Pd substitutional at the S site of freestanding single-layer 2H-WS2 was studied in dielectric-dependent range-separated hybrid r2SCAN, where its most stable charge with Fermi level in mid gap equals 0.00 e, its highest stable charge equals 0.00 e and its lowest stable charge equals -1 e.

Within r2SCAN+rVV10, cobalt ad-atom on a single freestanding sheet of 2H-phase WSe2 is found to have a most stable charge with Fermi level in mid gap of 0.00 e.

O on S's site beside O on S's site across the layer in free-standing monolayer 2H-MoS2 was studied in r2SCAN+rVV10, where its most stable charge with Fermi level in mid gap equals 0.00 e.

Au substitutional at the Se site of freestanding single-layer 2H-MoSe2 was studied in hybrid DFT (HSE06), where its most stable charge with Fermi level in mid gap equals 0.00 e, its highest stable charge equals 1 e and its lowest stable charge equals -1 e.